Computed values

ordered InBr2I0.5Cl0.5 [Cm, No. 8]
functional: rVV10
average volume per atom: 32.3 Å³ per atom

Mg-Y-Ag compound Mg2YAg [F-43m, No. 216]
functional: optPBE-vdW
average volume per atom: 22.5 Å³ per atom